Simulation summary

[PET-MAD-S 1.6 (machine-learned potential)] InAl₂BAs₄ (space group Amm2): G_Hill = 42.79 GPa, Young's modulus (Voigt–Reuss–Hill average) = 106.8 GPa, Poisson's ratio (Voigt–Reuss–Hill average) = 0.248, theoretical Vickers hardness (H_v, empirical model) = 6.462 GPa, polycrystalline P-wave velocity = 5.290 km/s, aggregate shear-wave velocity V_S = 3.061 km/s
[r²SCAN] InGaPAs (space group Pmm2): G_Hill = 39.63 GPa, Young's modulus (Voigt–Reuss–Hill average) = 99.99 GPa, Poisson's ratio (Voigt–Reuss–Hill average) = 0.261, theoretical Vickers hardness (H_v, empirical model) = 5.985 GPa, polycrystalline P-wave velocity = 4.960 km/s
[PET-MAD-S 1.6 (machine-learned potential)] La₂RhCuC (space group P4/mmm): G_Hill = 34.37 GPa, Young's modulus (Voigt–Reuss–Hill average) = 92.47 GPa, C11 = 172.2 GPa, C12 = 46.33 GPa, C13 = 46.45 GPa, C33 = 297.9 GPa
[PET-OMat-S (machine-learned potential)] Zr5In3 (space group Cmmm): G_Hill = 26.06 GPa, Young's modulus (Voigt–Reuss–Hill average) = 71.16 GPa, Poisson's ratio (Voigt–Reuss–Hill average) = 0.365, polycrystalline P-wave velocity = 4.071 km/s, aggregate shear-wave velocity V_S = 1.877 km/s, Debye temperature from elastic constants = 223.1 K
[MACE-MPA-0 (machine-learned potential)] ordered Mg₀.₄Cd₀.₄Hg₀.₂S (space group Imm2): G_Hill = 16.06 GPa, Young's modulus (Voigt–Reuss–Hill average) = 43.64 GPa, Poisson's ratio (Voigt–Reuss–Hill average) = 0.359, polycrystalline P-wave velocity = 4.173 km/s, aggregate shear-wave velocity V_S = 1.957 km/s, Debye temperature from elastic constants = 223.9 K
[MACE-MPA-0 (machine-learned potential)] ordered MnCo₂Al₁.₅In₁.₅ (space group I4/mmm): G_Hill = 53.95 GPa, Young's modulus (Voigt–Reuss–Hill average) = 142.2 GPa, C11 = 213.0 GPa, C12 = 63.90 GPa, C13 = 116.5 GPa, C33 = 154.9 GPa
[EAM (force field)] MoCu5 (space group Cmmm) (remark: doubtful: it relaxed to a cell whose proportions differ from the given one's by over 8%): G_Hill = 35.07 GPa, Young's modulus (Voigt–Reuss–Hill average) = 96.72 GPa, Poisson's ratio (Voigt–Reuss–Hill average) = 0.379, polycrystalline P-wave velocity = 4.589 km/s, aggregate shear-wave velocity V_S = 2.025 km/s, Debye temperature from elastic constants = 286.6 K
[PET-MAD-S 1.6 (machine-learned potential)] Pb₂CdS₂Se (space group P3m1): G_Hill = 22.15 GPa, Young's modulus (Voigt–Reuss–Hill average) = 59.14 GPa, C11 = 84.20 GPa, C12 = 47.80 GPa, C13 = 46.91 GPa, C33 = 86.86 GPa